Calculated properties

Formula; Symmetry; System; Method; Remark; Result; lab value
InAuZrTe3; #2; Zn substitutional on In, 1 in 6; DFT-PBEsol; -; ΔE_sub 0.69 eV; -
Pb7F12Cl2; #174; neutral F vacancy (7-fold site), 42-atom cell; r²SCAN+rVV10; -; "total magnetization of the cell 1 μB; maximum local spin moment 0.107 μB"; -
Ti3GaC; #12; -; DFT-HSE06; -; calculated band gap Eg 0.00 eV; -
NdSBr; #14; -; DFT-HSE06; -; maximum local spin moment 2.981 μB; -
Ta5Mo2; #12; -; PET-OMat-S (machine-learned potential); -; volume 17.5 A^3/atom; -
trivanadium tetrasulfide (V3S4); #12; (110) face, 6.1 Å film; PBEsol+SOC; not the ground state; calculated band gap Eg 0.00 eV; -
zinc-blende CdTe; F-43m; Pt substituting for Cd, 1 in 16; TASK; -; calculated highest occupied to lowest unoccupied eigenvalue gap 0.000 eV; -
Rb2CaMgSb2; #115; neutral Ca vacancy, 24-atom cell; DFT-r2SCAN; -; "calculated largest spacing between adjacent energy levels near the Fermi level 0.872 eV; calculated highest occupied to lowest unoccupied eigenvalue gap 0.000 eV"; -
WMoCr; -; (100)-oriented film, about 9 Å thick (on the ordered crystal's own axes); DFT-r2SCAN; -; work function Φ 4.06 eV; -
CeAgGe; -; (11-20) film, about 9 Å thick; DFT-PBEsol; -; maximum local spin moment 0.870 μB; -
ordered PtS0.6SeTe0.4; #156; -; DFT (LDA); doubtful: it relaxed to a cell whose proportions differ from the given one's by over 8%; average DOS within approximately ±0.4 eV of the Fermi level 0.294 states/eV per atom; -
beta-tungsten monoboride; #63; Ti substitutional on W, 1 in 14; DFT-r2SCAN; -; ΔE_sub -2.17 eV; -
MgMnSi; #129; (100) face, 3.8 Å film; BEEF-vdW; -; work function Φ 4.33 eV; -
Ba2MgMoO6; Fm-3m; Ca substituting for Mg, 1 in 4; BEEF-vdW; -; ΔE_sub -0.19 eV; -
Ge9Si5; Cm; neutral Ge vacancy (site 3 of 9), 42-atom cell, Si-rich; DFT-r2SCAN; -; defect formation enthalpy ΔHf 3.36 eV; -
hexagonal tungsten carbide; #187; -; DFT-HSE06; -; average DOS within approximately ±0.4 eV of the Fermi level 0.100 states/eV per atom; -
Ti10ZnSb5; #5; -; DFT-r2SCAN; doubtful: the average over energy may be far from the value at the Fermi level itself, and can even change the other way; average DOS within approximately ±0.4 eV of the Fermi level 0.838 states/eV per atom; -
Rb4OBr2; #139; (100) face, 8.1 Å film; DFT-r2SCAN; -; specific surface energy 0.18 J/m²; -
CaSn2Te3; Immm; (100) surface, 11.2 Å film; r²SCAN+SOC; -; calculated band gap Eg 0.41 eV; -
BeZn3S4; #121; (100) face, 10.5 Å film; DFT-HSE06; -; calculated band gap Eg 2.34 eV; -
magnesium tetraboride (MgB4); #62; Ge substitutional on Mg, 1 in 8; DFT-HSE06; -; "calculated largest spacing between adjacent energy levels near the Fermi level 0.397 eV; calculated highest occupied to lowest unoccupied eigenvalue gap 0.397 eV"; -
TaSn2S4Se2; C2/m; sheet, 1 layer; r²SCAN+D3(BJ); -; cleaving energy 0.31 J/m²; -
Sc2AgGa; #225; neutral C interstitial, 32-atom cell, from the pure elements; PET-OMAD-S (machine-learned potential); -; defect formation enthalpy ΔHf 0.41 eV; -
BaCaGe; #62; (100) face, 17.0 Å film; DFT-HSE06; doubtful: it includes the strain energy of another functional's geometry; specific surface energy 0.89 J/m²; -
alpha-bismuth selenide; -; Co substitutional on Bi, 1 in 14; DFT-HSE06; doubtful: it includes the strain energy of another functional's geometry; ΔE_sub 1.17 eV; -
lanthanum aluminate (LaAlO3); #74; -; rSCAN; doubtful: it includes the strain energy of another functional's geometry; E_form -3.70 eV atom⁻¹; LaAlO3 (perovskite, R-3c): formation enthalpy -1801.6 kJ/mol, or -3.7345 eV/atom (298 K)
zinc telluride (ZnTe); #181; C substitutional on Zn, 1 in 12; GW (G0W0@r²SCAN); -; "calculated largest spacing between adjacent energy levels near the Fermi level 1.082 eV; calculated highest occupied to lowest unoccupied eigenvalue gap 1.082 eV"; undoped ZnTe (phase not stated): band gap 2.25 eV (direct, mainly room-temperature values)
Y2PtSi; #38; -; DFT-r2SCAN; -; E_form -1.14 eV atom⁻¹; -
TiGaAl; #141; -; HISS; -; average DOS within approximately ±0.4 eV of the Fermi level 0.301 states/eV per atom; -
rubidium pentafluoroantimonate (Rb2SbF5); #63; Mg substitutional on Sb, 1 in 4; DFT-r2SCAN; -; ΔE_sub -1.85 eV; -
RbScS2; #166; -; DFT (LDA); -; E_form -1.91 eV atom⁻¹; -
ZrRhGa; #189; Sc substitutional on Zr, 11.1% Sc; AM05; doubtful: the cells may differ in a second way, such as a distortion that only some of them made, so their differences needn't come from the stated change; average DOS within approximately ±0.4 eV of the Fermi level 0.578 states/eV per atom; -